Calculated properties

At the DFT (r2SCAN) level, Ti5TaRu4 (P4/mmm, no. 123) shows a reflectance at 450 nm of 59 %, a reflectance at 550 nm of 58 %, a reflectance at 633 nm of 57 % and a reflectance at 650 nm of 57 %.
According to DFT (r2SCAN), ScMo6S8 (R-3, no. 148) has a mean atoms-in-molecules (AIM) basin volume for Sc of 11.9 Å³, a mean atoms-in-molecules (AIM) basin volume for Mo of 13.1 Å³ and a mean atoms-in-molecules (AIM) basin volume for S of 22.0 Å³.